Calculated properties

According to PBEsol on r²SCAN geometries, one impact of a neutral 15 eV Ar atom on initially adsorbate-free p(2×2) asymmetric-dimer Si(100) slab with Cl added at an areal density of 10.2 nm⁻² (θi = 0°, aim point 0.1 Å off the centre of the largest gap between the top atoms, impact parameters 0.29 Å to Cl (1.1 Å below the top) and 0.60 Å to Si (3.0 Å below the top), T = 0 K, at the instant of maximum force on the projectile) (remark: not checked against measurements; one trajectory, not a mean) has an E_pot relative to the resting slab plus the isolated projectile of 7.60 eV.

According to optB88-vdW//rev-vdW-DF2, the reaction 7/3 Ti(C6H6)2(g) + 7 SiH2Cl2(g) → TiSi2(s) + 4/3 TiCl3(g) + 7/3 C6H6(g) + 5 SiCl2(g) + 7 C2H2(g) + 7 H2(g) (remark: this method missed its lab check, putting depositions too far uphill) has an electronic reaction energy ΔEr of 21.13 eV, a ΔrG at 200 °C, pi = 1 bar for every gas of 10.29 eV, a ΔrG at 300 °C, pi = 1 bar for every gas of 8.27 eV and a ΔrG at 400 °C, pi = 1 bar for every gas of 6.23 eV.

At the PBEsol ΔSCF on r²SCAN+rVV10 geometries level, a Zn atom (bonded to 3 Rh of the surface) of the adsorbed product of the step ZnEt* → Zn* + Et* (earlier: ZnEt2 dissociates at its bond to Et) on pristine rhodium (111) substrate (surface coverage 1.01 nm⁻²) (remark: not checked against measurements; the product may have lower forms) shows a work-function-corrected Zn 2p3/2 core-level shift relative to Zn bonded to 2 C in gaseous ZnEt2 (adsorbate-free surface Φ added) of -2.03 eV.

At the harmonic transition-state theory on optB88-vdW//rev-vdW-DF2 level, the reaction NiCp(NO)* → Ni(NO)* + (Cp)* on Al-terminated NiAl(100) (remark: the same calculation in rev-vdW-DF2 missed its lab check on barriers; an adsorbate's ring lies on the surface, and has nearly left its metal; it probably has a faster way to split; no saddle, and the path may rise further) shows a 200 °C forward rate constant, log10(k/s⁻¹) of 10.6, a 300 °C forward rate constant, log10(k/s⁻¹) of 11.0 and a 400 °C forward rate constant, log10(k/s⁻¹) of 11.3.

At the r²SCAN+rVV10 on r²SCAN geometries level, rhodium interstitial in amorphous GeS2 (charge +1, Fermi level at the gap centre, ⟨lowest-energy site⟩ averaged over the simulation cells) (remark: not checked against measurements; a learned potential made the glass; the guest binds to a flaw of the glass in some cells; the glass settled further in some cells) shows a solution energy relative to bulk Rh of 0.06 eV and an incorporation energy relative to an isolated Rh atom of -5.73 eV.

At the DFT-r2SCAN level, the Cu_Al defect in Al (Fm-3m) (remark: not checked against measurements) shows a solution energy of Cu relative to bulk Cu of -0.12 eV.

According to HSE06-D3(BJ)//r²SCAN+rVV10, the reaction O-SiHCl2* + OH → O-SiCl2* + H2O (hydrogen abstraction by a radical; following O-H* + SiHCl3 → O-SiHCl2* + HCl; the grafted Si is bonded to one O of the surface) on α-cristobalite SiO2(101) with 4.9 single silanols per nm² (1.63 nm² cell) (remark: the saddle covers only a later part of the step) has a calculated thin-slab band gap including surface states at the transition state of 2.91 eV.

At the HSE06 on r²SCAN geometries level, a Ga atom (neighbours O at 1.87, 1.87, 2.07 and 2.12 Å; nearest metal Ga at 2.97 Å; 3.71 Å from the defect) with the most spin in its sphere at an O vacancy holding one H (charge 0; as H on metal; the missing O was bonded to 1 In and 2 Ga; nearest metals Ga at 1.8 Å, Ga at 2.2 Å, In at 2.2 Å, Ga at 2.9 Å and Ga at 3.3 Å) in amorphous indium gallium oxide with an atomic In:Ga ratio of 1:5 (remark: not checked against measurements; a learned potential made the glass; it may ionize in a larger cell; this method's Ga and In couplings were 30 to 70% too small in two measured radicals; the isotropic part lacks core polarization; this form is never the stable one in HSE06) shows a Ga-69 isotropic HFCC of 3017 MHz, a gallium-69 principal hyperfine value of least magnitude of 2945 MHz, a principal ⁶⁹Ga HFCC (middle in magnitude) of 2949 MHz and a largest-magnitude principal value of the ⁶⁹Ga hyperfine tensor of 3158 MHz.